Computed values

[DFT (PBEsol)] Sm2Au2In (Cmmm, No. 65): energy of formation = -0.7 eV per atom
[DFT (r2SCAN)] W2Mo2P5As3 (Cm), at 1.5 GPa: lattice constant a = 15.27 Å, lattice constant b = 3.205 Å, lattice constant c = 10.19 Å, density = 8.385 g/cm³, mean distance to the nearest neighbour = 2.326 Å, shortest distance from As to its first shell of neighbours = 2.256 Å
[DFT (PBEsol)] Fe9Mo3Co2 (Amm2, No. 38): volume = 12 Å³ per atom
[BLYP] KCaPO4 (P21/c): mean electron mass = 0.55 electron masses
[DFT (LDA)] Pd4AuCuSn2 (Pmmm, No. 47) (remark: without LO-TO splitting): top optical phonon = 205 cm⁻¹
[evGW0@PBEsol] Al8N2AsP3Sb2 (C2, No. 5): calculated smallest direct gap = 1.512 eV, median energy of the optical transitions = 5.008 eV
[hybrid DFT (HSE06)] stannite-type copper zinc germanium selenide, +2.25% biaxial strain in the (110) plane: calculated band gap = 0.7 eV [measured: unstrained Cu2ZnGeSe4 (phase not stated): band gap = 1.63 eV (direct)]
[DFT (r2SCAN)] TiPtGe (P2_1/m, No. 11): bulk modulus = 160 GPa
[hybrid DFT (HSE06)] LuSbO4 (I41/amd) (remark: doubtful: two programs disagree under PBEsol): calculated band gap = 4.1 eV
[hybrid DFT (HSE06)] MnSnSe4 (P2/m, No. 10), spins 90° spiral: calculated band gap = 0.0 eV
[DFT (r2SCAN)] Pd5Sn (Pmmn, No. 59): density of states within about 0.4 eV of the Fermi level = 0.688 states/eV per atom, shear modulus (Hill average) = 48.50 GPa, Young's modulus (Hill average) = 133.1 GPa, Poisson's ratio (Hill average) = 0.372, longitudinal speed of sound in a polycrystal = 4.547 km/s, transverse speed of sound in a polycrystal = 2.050 km/s
[DFT (PBEsol)] TiV6Mn2 (C2/m, No. 12) (remark: without LO-TO splitting): top optical phonon = 328 cm⁻¹